Computed values

We ran r²SCAN with semicore states on an O atom (bonded to 2 In and 2 Zn at 1.94 to 2.24 Å) in a-In–Ga–Zn–O with cation ratio In:Ga:Zn = 1:1:2 (no defects, quench #5) (remark: such values missed their lab check; a learned potential made the glass) and found that its ¹⁷O C_Q is 3.02 MHz.
When gaseous Sn(OH)(acac) (name: (acetylacetonato)(hydroxo)tin) is calculated with binary-encounter-Bethe (BEB) theory on Hartree-Fock orbitals with an ωB97M-V threshold (remark: not checked against measurements), the total electron-impact ionization cross section Q_ion(10 eV) is 0.256 Å², the total electron-impact ionization cross section Q_ion(12 eV) is 0.955 Å², the total electron-impact ionization cross section Q_ion(15 eV) is 2.39 Å², the total electron-impact ionization cross section Q_ion(20 eV) is 5.92 Å², the total electron-impact ionization cross section Q_ion(30 eV) is 11.7 Å² and the total electron-impact ionization cross section Q_ion(50 eV) is 17.0 Å².
We ran r²SCAN ΔSCF on an O atom (neighbours Zn at 1.96 Å (which has 4 O), Zn at 1.98 Å (4 O), In at 2.08 Å (5 O), In at 2.51 Å (6 O)) in a-In–Ga–Zn–O with cation ratio In:Ga:Zn = 2:1:3 (no defects, quench #2) (remark: not checked against measurements; a learned potential made the glass) and found that its O 1s binding energy relative to the average for oxygen in the defect-free film is -0.18 eV.
We ran ωB97M-V/SMD//B3LYP-D4 on Si–O bond scission in Si(OSiH₃)₂(OH)-OSiH₃, a molecular model of SiO₂, via acidic hydrolysis with H₃O⁺ in water (3 additional explicit H₂O, etchant at 1 mol L⁻¹, associative reaction path) (remark: this method missed its lab check; a structure keeps a stray imaginary mode; probably too high, as the hydronium must stay beside the bond) and found that its ΔG(separated reactants → adduct Int2) at 25 °C is 80.4 kJ/mol.
We ran r2SCAN on a Zn atom (bonded to 4 O; 3.18 Å from the defect) at interstitial H (charge -1; as H on metal; nearest metals Zn at 1.7 Å, In at 1.9 Å, Ga at 2.4 Å, Zn at 3.2 Å and In at 3.3 Å) in amorphous In-Ga-Zn oxide (In:Ga:Zn = 3:1:2) (remark: not checked against measurements; a learned potential made the glass; usually not the lowest form at this charge; without the cell's charged background, about 0.2 eV higher per unit of positive charge; with the core hole its sign may differ) and found that its initial-state contribution to the Zn 1s binding energy shift from the average over Zn atoms in the defect-free film is -0.18 eV and its initial-state chemical shift of the Zn 1s XPS binding energy from the same atom's defect-free value is -0.07 eV.
When substoichiometric polar Pca2_1 Hf₀.₅Zr₀.₅O₂ with uncompensated oxygen vacancies occupying 3.12% of the O sublattice ((001) film, +2% biaxial strain, one Hf₁₆Zr₁₆O₆₂ SQS) is calculated with r²SCAN+rVV10 (remark: not checked against measurements), the calculated Eg (counting any defect levels) is 1.66 eV.
When a vacancy of In in InGaZnO4 in P2/m (Ga and Zn ordered in rows, charge -1, spin 1, on the In site with 6 O at a mean 2.19 Å, about C2h symmetry, nucleus: O with 1 Zn at 2.02 Å and 2 In at 2.23 Å, with the most spin, mean of 2 alike) is calculated with PBEsol on HSE06 geometries (remark: this charge is never the stable one), the isotropic part of the ¹⁷O hyperfine tensor is -10.4 MHz, the anisotropic part b of the ¹⁷O hyperfine interaction (A∥ = a_iso + 2b) is -41.4 MHz, the oxygen-17 quadrupole coupling constant (QCC) is -8.19 MHz and the local spin population from Voronoi analysis is 0.581 electrons.
When the point defect Co(Hf) in m-HfO₂ (total magnetization (μB): 3 for q = +2, 2 for q = +1, metastable minimum for q = +2) is calculated with HISS (remark: the same atoms are lower as another defect; the spin is unsure), the mass-weighted lattice relaxation ΔQ between the +2 and +1 charge states is 3.56 amu^½ Å and the ΔR_max between charge states +2 and +1 is 0.17 Å.
We ran r²SCAN+rVV10//rev-vdW-DF2 on the decomposition of surface-bound CHCHO to surface-bound C₂H₂ and oxygen adatom on Ir(111) (remark: the same calculation in rev-vdW-DF2 missed its lab check) and found that its reaction barrier measured from the adsorbed reactant is 1.46 eV.
When the Tl + Bi system (two neutral atoms in free space) (lowest-energy state found, separate α and β spatial orbitals) is calculated with scalar-relativistic r²SCAN, the total spin squared ⟨S²⟩ at an interatomic distance of 1 Å is 0.00, the total spin squared ⟨S²⟩ at an interatomic distance of 1.1 Å is 0.00, the total spin squared ⟨S²⟩ at an interatomic distance of 1.2 Å is 0.00, the total spin squared ⟨S²⟩ at an interatomic distance of 1.3 Å is 0.00, the total spin squared ⟨S²⟩ at an interatomic distance of 1.4 Å is 0.00 and the total spin squared ⟨S²⟩ at an interatomic distance of 1.5 Å is 0.00.
When the TiHCl₂⁺ + Cl + 2e⁻ channel in electron ionization of gaseous TiHCl₃ is calculated with ωB97M-V//ωB97X-D3(BJ) (remark: not checked against measurements; a ground state's spin is unsure), the 0 K thermochemical threshold energy is 12.82 eV.
We ran rev-vdW-DF2 on an antiparallel bilayer of WS2 on MoS2 in AbA CbC stacking (sites lettered from the bottom, anions in capitals, strained to a common lattice, doped by two symmetric gates, carriers at 300 K, atoms held fixed, steps are vacuum above minus below, each extrapolated to the plane midway between the outermost atoms) (remark: the same calculation in r2SCAN+rVV10 missed its lab check) and found that its potential step ΔV at 3×10¹³ cm⁻² hole doping is 77.0 mV, its potential step ΔV at 1×10¹³ cm⁻² hole doping is 50.6 mV, its potential step ΔV at 0.3×10¹³ cm⁻² hole doping is 39.3 mV, its ΔV (undoped) is 34.0 mV, its electrostatic potential difference across the stack at an electron concentration of 0.3×10¹³ cm⁻² is 60.6 mV and its electrostatic potential difference across the stack at an electron concentration of 1×10¹³ cm⁻² is 114.9 mV.
We ran detailed balance with unit sticking on optB88-vdW//rev-vdW-DF2 on CHCCHO adsorbed on Cu(111) (remark: the same calculation in rev-vdW-DF2 missed its lab check on binding energies) and found that its log10 k_des (s⁻¹) at 200 °C is 1.0, its log10 k_des (s⁻¹) at 300 °C is 4.0 and its log10 k_des (s⁻¹) at 400 °C is 6.1.
We ran ωB97X-D3(BJ) on gaseous La(OH)2 (name: dihydroxolanthanum) and found that its E_ZPE is 0.663 eV, its lowest harmonic vibrational frequency is 108 cm^-1 and its max. harmonic vib. freq. is 3979 cm^-1.
When the Fᵢ–V(Ge) pair in zinc-blende SiGe in F4̄3m (an ordered alloy, charge -1, spin 1, about Cs symmetry, nucleus: Si with 4 Ge at 2.40 Å, 6.09 Å from the atom with the most spin, mean of 2 alike) is calculated with DD-PBE0 on HSE06 geometries, the local spin population from Voronoi analysis is 0.016 electrons.
When F2 adsorbed on Si(110), with one H on each top Si atom (coverage 0.80 per nm², reacted: split into 2 × F (on Si), 1 F-F bond opened) is calculated with RPBE-D3//r²SCAN+rVV10 (remark: not checked against measurements), the E_ads for reactive adsorption from the gas phase (negative if exothermic) is -7.05 eV.
When an O atom (bonded to 3 In; 2.72 Å from the defect) at an O vacancy holding two H (charge +2; as one H on metal and a hydroxyl; the missing O was bonded to 4 In; nearest metals In at 2.1 Å, In at 2.2 Å, In at 2.7 Å, In at 3.1 Å and In at 3.5 Å) in amorphous In-Zn-O with In:Zn = 2:1 is calculated with LAK on r²SCAN geometries (remark: such values missed their lab check; a learned potential made the glass), the ¹⁷O C_Q is 4.39 MHz.
We ran LC-ωPBE-D3(BJ)/SMD//B3LYP-D4 on the aqueous reaction H3PO4 + GaCl2(SbH2)(H2O) → P(O)(OH)2(OGaCl2(H2O)) + SbH3 (undissociated molecules at 1 mol/L in pure water, no explicit solvent) (remark: checked against only a few measurements) and found that its reaction Gibbs energy ΔrG at 25 °C is -25.8 kJ/mol.
When the Ni + Sr system (two neutral atoms in free space) (lowest state found, referenced to the free atoms) is calculated with scalar-relativistic PBE0 (remark: not checked against measurements), the interaction energy at a separation of 0.25 Å is 10795.6 eV, the interaction energy at a separation of 0.3 Å is 7061.4 eV, the interaction energy at a separation of 0.35 Å is 4683.8 eV, the interaction energy at a separation of 0.4 Å is 3255.2 eV, the interaction energy at a separation of 0.45 Å is 2337.1 eV and the interaction energy at a separation of 0.5 Å is 1701.9 eV.
We ran r2SCAN on cubic Ag₂Na in Fd3̄m (after r2SCAN structural relaxation) and found that its G/A (ballistic) across (001) is 0.556 ×10¹⁵ S/m², its G/A (ballistic) across (110) is 0.547 ×10¹⁵ S/m² and its G/A (ballistic) across (111) is 0.531 ×10¹⁵ S/m².
We ran CCSD(T)//ωB97X-D3(BJ) on the dissociation of gaseous InCl₂(NH₃) into InCl₂ and NH₃ (remark: not checked against measurements) and found that its bond dissociation energy at 0 K is 0.89 eV.
When gaseous SiH2(SiMe3) (name: dihydrido(trimethylsilyl)silicon) is calculated with binary-encounter-Bethe (BEB) theory on Hartree-Fock orbitals with an ωB97M-V threshold (remark: not checked against measurements), the total electron-impact ionization cross section Q_ion(8 eV) is 0.0883 Å², the total electron-impact ionization cross section Q_ion(10 eV) is 0.511 Å², the total electron-impact ionization cross section Q_ion(12 eV) is 1.11 Å², the total electron-impact ionization cross section Q_ion(15 eV) is 2.79 Å², the total electron-impact ionization cross section Q_ion(20 eV) is 6.73 Å² and the total electron-impact ionization cross section Q_ion(30 eV) is 12.1 Å².
When the point defect Fe(C) in diamond (C) (charge state q = 0) is calculated with r²SCAN + T-matrix and Boltzmann transport (remark: this method missed its lab check), the defect concentration nd that lowers κL by 10% at 300 K is 1.6e+18 cm⁻³ and the defect concentration nd that lowers κL by 50% at 300 K is 2.5e+19 cm⁻³.
When the gas-phase reaction Ir(allyl)(chd) → Ir(chd) + allyl (chd: 1,3-cyclohexadiene) is calculated with a collision-limit estimate on r²SCAN-D4//PBE0-D3(BJ) (remark: not checked against measurements), the upper-limit estimate of log10(k∞ / s⁻¹) at T = 200 °C is -21.7, the upper-limit estimate of log10(k∞ / s⁻¹) at T = 300 °C is -14.4 and the upper-limit estimate of log10(k∞ / s⁻¹) at T = 400 °C is -9.3.
When the point defect W(Ga) in β-Ga₂O₃ in C2/m (Ga site in a shell of 6 O, mean radius 2.00 Å, charge states +1 and 0 with net moments of 2 μB and 3 μB respectively) is calculated with HSE06, the mass-weighted lattice relaxation ΔQ between the +1 and 0 charge states is 1.51 amu^½ Å and the ΔR_max between charge states +1 and 0 is 0.11 Å.
We ran r2SCAN on an O atom (bonded to 4 In; 3.61 Å from the defect) at an O vacancy (charge +2; the missing O was bonded to 4 In; nearest metals In at 2.2 Å, In at 2.3 Å, In at 2.3 Å, In at 2.7 Å and In at 3.6 Å) in In₂O₃ (amorphous) (remark: not checked against measurements; a learned potential made the glass; includes a lasting rearrangement of the glass; without the cell's charged background, about 0.2 eV higher per unit of positive charge; with the core hole its sign may differ) and found that its initial-state contribution to the O 1s binding energy shift from the average over O atoms in the defect-free film is 0.59 eV and its initial-state chemical shift of the O 1s XPS binding energy from the same atom's defect-free value is -0.07 eV.
We ran LAK on r²SCAN geometries on an O atom (neighbours Ga at 1.88 Å (which has 4 O), Ga at 1.91 Å (4 O), In at 2.13 Å (4 O); 3.24 Å from the defect) at an O vacancy (charge +1; the missing O was bonded to 3 In and 1 Ga; nearest metals In at 1.6 Å, Ga at 2.0 Å, In at 2.5 Å, In at 2.7 Å and Zn at 3.3 Å) in amorphous In-Ga-Zn oxide (In:Ga:Zn = 3:2:1) (remark: a learned potential made the glass; it may ionize in a larger cell; this form is never the stable one in HSE06) and found that its spin-up minus spin-down s-electron count in the atomic PAW sphere is 0.006 electrons and its p-projected spin density integrated over the atomic PAW sphere is 0.019 electrons.
We ran r²SCAN+rVV10 on the reaction Si-CH3 + H2 → Si-H + CH4 of one molecule with one Si-CH3 bond in porous organosilicate glass (SiCOH) with two methyl groups to three Si (modelled as Si27C18O45H54) (lowest found in a search over such bonds) (remark: this method missed its lab check on reaction energies; the glass is a bond-switching model) and found that its reaction energy E_rxn (w.r.t. the isolated molecule and bare glass, by-product outgassed, negative if downhill) is -0.07 eV.
We ran r²SCAN with a full core hole on an O atom (neighbours In at 2.08 Å (which has 6 O), In at 2.12 Å (5 O), In at 2.13 Å (5 O)) in a-In–Ga–Zn–O with cation ratio In:Ga:Zn = 4:1:1 (pristine, quenched model 3, 1 eV broadening, energies calibrated against the measured ZnO peak) (remark: not checked against measurements; a learned potential made the glass) and found that its peak absorption cross section at the oxygen K edge (1st peak out of 3) is 1.00 Mb, its peak absorption cross section at the oxygen K edge (2nd peak out of 3) is 0.68 Mb and its photoabsorption cross-section σ at the 3rd of 3 O K-edge peaks is 0.41 Mb.
We ran r²SCAN ΔSCF on an In atom (neighbours O at 2.11, 2.12, 2.22, 2.35 and 2.37 Å; H at 1.94 Å; nearest metal In at 3.29 Å; 1.94 Å from the defect) at an O vacancy holding one H (charge +1; as H on metal; the missing O was bonded to 3 In; nearest metals In at 1.9 Å, In at 2.2 Å, In at 2.8 Å, In at 3.3 Å and In at 3.6 Å) in a-In–Ga–Zn–O with cation ratio In:Ga:Zn = 10:1:1 (remark: not checked against measurements; a learned potential made the glass; without the cell's charged background, about 0.2 eV higher per unit of positive charge) and found that its In 3d binding energy relative to the average for indium in the defect-free film is 0.24 eV.
We ran r²SCAN-D4//PBE0-D3(BJ) on the gas-phase reaction SiMe3(NHSiMe3) + HF → SiMe3F + SiMe3(NH2) (remark: not checked against measurements; the barrier from the reactants' complex may be much higher) and found that its single-step enthalpy barrier at 298 K from separated reactants is 33.4 kJ/mol.
When the intermediate in the aqueous cleavage of the Ti-N bond of Ti(OH)3-NHTi(OH)3 (a cluster model of the oxidised surface of a nitride of Ti) by HBr (3 further explicit waters, etchant at 1 mol/L, its parts already together, a path on which the metal first binds the new group; at this point: with the bond whole and a new group other than water on the metal) is calculated with B3LYP-D4/C-PCM, the distance between the central Ti and the leaving N is 2.152 Å, the Ti–Br bond distance (new bond) is 2.579 Å and the entering group–reaction centre–leaving group bond angle is 146 °.